Computed values

amorphous InGaZnO4 (a-InGaZnO4), O atom (bonded to 1 In, 1 Ga and 1 Zn; to 2 In, 1 Ga and 1 Zn without the defect; 2.61 Å from the defect) at an O vacancy (charge 0; the missing O was bonded to 1 In, 1 Ga and 1 Zn; nearest metals In at 1.6 Å, Ga at 1.6 Å, Zn at 2.7 Å, Zn at 3.1 Å and Ga at 3.4 Å) | LAK on r2SCAN geometries (remark: such values missed their lab check; a learned potential made the glass) | quadrupole coupling C_Q of ¹⁷O: 3.43 MHz
OH-terminated α-cristobalite SiO2(101) bearing 4.9 single Si–OH groups per square nanometer, C atom (in C8H20MoN3; bonded to N and 3 C; one of 2 alike) of the adsorbed product of the step O-Mo(NtBu)2(NMe2)* + NH3 → O-Mo(NtBu)2(NH2)* + HNMe2 (earlier: Mo(NtBu)2(NMe2)2 binds at O-H and loses NMe2 as HNMe2), coverage 0.61 per nm² | r2SCAN+rVV10 (remark: the product may have lower forms) | bond length C-N: 1.45 Å | bond length C-C: 1.53 Å | height above the adsorbate-free surface's top heavy atom: 3.2 Å
amorphous In-Zn oxide (In:Zn = 1:5), Zn atom (bonded to 4 O; 3.79 Å from the defect) at an O vacancy (charge +2; the missing O was bonded to 4 Zn; nearest metals Zn at 2.0 Å, Zn at 2.4 Å, Zn at 2.4 Å, Zn at 2.5 Å and Zn at 3.2 Å) | r2SCAN (remark: such values missed their lab check; a learned potential made the glass; includes a lasting rearrangement of the glass) | quadrupole coupling C_Q of ⁶⁷Zn: 16.7 MHz | field-gradient asymmetry η: 0.49
iron–germanium neutral-atom pair in isolation, lowest electronic state found, relative to the separate atoms | scalar-relativistic Hartree-Fock (remark: not checked against measurements) | interaction energy (1.2 Å apart): 42.41 eV | interaction energy (1.3 Å apart): 27.64 eV | interaction energy (1.4 Å apart): 18.40 eV | interaction energy (1.5 Å apart): 12.47 eV | interaction energy (1.6 Å apart): 8.267 eV | interaction energy (1.8 Å apart): 3.171 eV
the aqueous cleavage of the Ga-P bond of GaCl2(H2O)-PH2 (a cluster model of GaP) by water, 3 further explicit waters, in pure water, hydrolysis | LC-ωPBE-D3(BJ)/SMD//B3LYP-D4 (remark: this method missed its lab check; in ωB97M-V/SMD it lies below a neighboring minimum, so is no barrier from that side; includes the metal's uptake of water; the metal may hold too few waters) | Gibbs energy of the second transition state relative to the separated reactants (Ga-P breaks, 25 °C): 8.8 kJ/mol
Si(100)-(2×1) with every dimer capped by one OH and one H, the OH groups aligned on one side of the row, N atom (in a molecule with no bond to the surface; bonded to 2 C and Si; accepting an H bond from O) of intact adsorbed SiMe3(NMe2), coverage 0.85 per nm² | HSE06 ΔSCF on r2SCAN+rVV10 geometries (remark: its lab check passed, but had no case like this) | core-level N 1s binding energy (from the vacuum level of the adsorbate-free surface, calibrated to one measured line): 403.64 eV
amorphous Si52N56H16 (a model of Si-rich SiN:H at 13 at.% H concentration), reaction Si-H + HF → Si-F + H2 of one molecule with one Si-H bond, at one 1.47 Å bond picked as typical, with the attacked Si bonded to 1 H and 3 N, and the leaving H to 1 Si | r2SCAN+rVV10 (remark: this method missed its lab check on reaction energies; the glass is a bond-switching model) | reaction energy (from the free gas and the empty glass, with the by-product removed to the gas, negative if favourable): -1.41 eV
isolated Mo adatom on Rh(111) covered with 0.25 ML of Cl | r2SCAN+rVV10 (remark: not checked against measurements; the adatom is metastable, as it's lower once it enters or rearranges the surface; it may sink or react before it hops; it has partly or wholly broken a bond of the surface; the slab's magnetism may be an artefact; the added element's arrangement is assumed) | hopping diffusion barrier in the easiest direction: 0.781 eV